Computed values

| Crystal | Space group | Case | Method | Remark | Result |
|---|---|---|---|---|---|
| ordered PtS0.25SeTe0.75 | P3m1, No. 156 | - | PBE+D3(BJ) | doubtful: the average over energy may be far from the value at the Fermi level itself, and can even change the other way | density of states within about 0.4 eV of the Fermi energy 0.327 states/eV per atom |
| Cr6PGe5 | R32, No. 155 | - | PBE | - | density of states within about 0.4 eV of the Fermi energy 0.827 states/eV per atom |
| Ba3HfPb2O9 | P4/mmm | at 3 GPa | PBE | doubtful | density of states within about 0.4 eV of the Fermi energy 0.046 states/eV per atom |
| Co6HfZr2Si6 | C2/m, No. 12 | (001)-plane biaxial strain: +1.6%, cell clamped out of plane | PBEsol | - | density of states within about 0.4 eV of the Fermi energy 0.611 states/eV per atom; ΔE vs. the undeformed cell 9.578 meV atom⁻¹; average of the two in-plane principal stresses (tension taken as positive) 7.057 GPa |